Calculated properties

Ca2Pd6Ge3 (space group P31m), neutral Pd-on-Ge antisite, 33-atom cell by r²SCAN => N(E) within ~0.4 eV of E_F 0.446 states/eV per atom
cubic perovskite BaNbO3 (space group Pm-3m) by GGA-PBEsol => N(E) within ~0.4 eV of E_F 0.244 states/eV per atom
Cu2C3S3 (space group No. 2), B replacing C (BC) (site 3 of 3), site fraction 1/12 by r²SCAN+rVV10 => N(E) within ~0.4 eV of E_F 0.234 states/eV per atom
In5GaS8 (space group No. 82) by v2-sregTM => N(E) within ~0.4 eV of E_F 0.252 states/eV per atom
Y2CdGe2 (space group P4/mbm), Zn substituting for Cd, 1 in 6 by HSEsol => N(E) within ~0.4 eV of E_F 0.237 states/eV per atom
Zr6Ga2P (space group No. 189) by AM05 => N(E) within ~0.4 eV of E_F 0.944 states/eV per atom
SrZn3 (space group No. 59), Mg replacing Zn (MgZn) (site 1 of 2), 8.33% Mg doping by r²SCAN => N(E) within ~0.4 eV of E_F 0.453 states/eV per atom
BaPtGa3 (space group I4mm), neutral Ga-on-Pt antisite, 25-atom cell by MS0 => N(E) within ~0.4 eV of E_F 0.458 states/eV per atom
HfZr2TiN2 (space group No. 38), O replacing N (ON) (next to 2 Hf, 2 Ti and 2 Zr), site fraction 1/8 by MS1 => N(E) within ~0.4 eV of E_F 0.486 states/eV per atom
Mg3IrGa3Ge2 (space group No. 157) by HSE => N(E) within ~0.4 eV of E_F 0.283 states/eV per atom
La2RuAgC (space group No. 123) by r²SCAN => N(E) within ~0.4 eV of E_F 0.494 states/eV per atom
WC-type NbN, Mo replacing Nb (MoNb), 5.56% Mo doping by GGA-PBEsol => N(E) within ~0.4 eV of E_F 0.108 states/eV per atom
Ti8AlC4 (space group No. 12), neutral C self-interstitial (C_i), supercell size: 26 atoms by r²SCAN+D3(BJ) => N(E) within ~0.4 eV of E_F 0.506 states/eV per atom
VIr7 (space group No. 225) by HISS => N(E) within ~0.4 eV of E_F 0.575 states/eV per atom
L10 VIr (space group P4/mmm) by optB86b-vdW => N(E) within ~0.4 eV of E_F 1.087 states/eV per atom
RuIr (space group No. 141) by BEEF-vdW => N(E) within ~0.4 eV of E_F 1.031 states/eV per atom
Ir3RhIn4 (space group I4/mmm), neutral Ir vacancy (8-fold site), 32-atom cell by r²SCAN+SOC => N(E) within ~0.4 eV of E_F 0.443 states/eV per atom
RuS, neutral S vacancy in a sheet, 36-atom cell by HSE => N(E) within ~0.4 eV of E_F 0.298 states/eV per atom
HfZr4N5 (space group No. 139), Nb replacing Zr (NbZr) (site 2 of 2), 25% Nb doping by LAK (remark: doubtful: the average over energy may be far from the value at the Fermi level itself, and can even change the other way) => N(E) within ~0.4 eV of E_F 0.318 states/eV per atom
La2Pd3AgP4 (space group No. 21) by LDA => N(E) within ~0.4 eV of E_F 0.349 states/eV per atom
Mo4C3Si (space group Pmm2), Ga substituting for Si, 1 in 4 by HISS => N(E) within ~0.4 eV of E_F 0.247 states/eV per atom
CaLa4Se5 (space group No. 87), neutral C in an interstitial position (C_i), supercell size: 30 atoms by HSE => N(E) within ~0.4 eV of E_F 0.333 states/eV per atom
Zr4Ti3N7 (space group No. 2), neutral N monovacancy (VN) (next to 6 Zr), supercell size: 28 atoms by r²SCAN => N(E) within ~0.4 eV of E_F 0.392 states/eV per atom
ScZr4Se8 (space group No. 166), neutral C in an interstitial position (C_i), supercell size: 26 atoms by HSE12s => N(E) within ~0.4 eV of E_F 0.246 states/eV per atom